Calculated properties

* (101) surface of α-cristobalite SiO2 with 4.9 Q³ silanols/nm², band of the antisymmetric Si-C stretch of CH3 bonded to Si (mixed with the rock of CH3 bonded to Si; one mode per cell) at the reacting site before the step O-SiMe3* + InMe3 → O-InMe2* + SiMe4 (earlier: SiMe3(NMe2) binds at O-H and loses NMe2 as HNMe2), cell area 1.6 nm²: GGA-PBEsol ⟨d⟩ of the stretching bonds 1.865 Å
* Si(001)-2×1 with adsorbed Cl on all spectator sites, band of the symmetric Si-Cl stretch of Cl bonded to Si (mixed with the Si-Si stretch of SiH bonded to two Cl and Si; one mode per cell) at the reacting site after the step SiHCl3(g) → SiHCl2* + Cl* (at the two atoms of one dimer (bare Si and bare Si)), cell area 2.4 nm²: rev-vdW-DF2 (remark: the product may have lower forms) ⟨d⟩ of the stretching bonds 2.054 Å